DFT results

TiNi2Ge (P63/mmc) by MACE-MPA-0 (machine-learned potential) -> formation energy -0.55 eV per atom
LaCuOS (P4/nmm) by PBEsol -> C33 119.1 GPa, C44 42.86 GPa, Poisson's ratio (Voigt–Reuss–Hill average) 0.289, isotropic aggregate V_P 4.941 km s⁻¹, transverse sound velocity v_t of the polycrystalline aggregate 2.693 km s⁻¹, Debye temperature from elastic constants 353.2 K
Ti2ZrNi4Sb4 (I-42m), +3% shear, axes [100] and [001] by HSE06 (remark: without LO-TO splitting) -> highest Γ-point phonon frequency 277 cm-1
Co3Si (Pm-3m) by PBEsol+DMFT -> maximum PM-phase persistent d-shell moment 0.460 μB, maximum short-time (τ = 0) d-shell moment 1.495 μB, m*/m_band 1.818